MgBe2P2 (P-3m1, trigonal)
functional: LDA
static dielectric constant κ: 16.6

fluorite CdF2 (Fm-3m, cubic)
functional: GGA-PBEsol
static dielectric constant κ: 8.5
lab value: static permittivity = 8.33 (300 K, at 0.1-10 MHz)

Mg2TiSnO6 (R3, rhombohedral)
functional: GGA-PBEsol
static dielectric constant κ: 14.8

ordered Ga0.5Al0.5N (P3m1, trigonal), (0001) in-plane biaxial strain of -2%
functional: GGA-PBEsol
static dielectric constant κ: 9.1